According to r2SCAN+rVV10, TlGdSiSe4 (P21) has a maximum sphere-projected spin moment of 7.00 Bohr magnetons, an avg. spin splitting (VBM − 1 eV to VBM) of 0.010 eV, a mean spin splitting ⟨ΔE_s⟩ of the empty bands (lowest 1 eV) of 0.008 eV and a relative energy of the lowest-lying non-altermagnetic spin structure (lowest altermagnet taken as zero) of 0.0 meV per magnetic atom.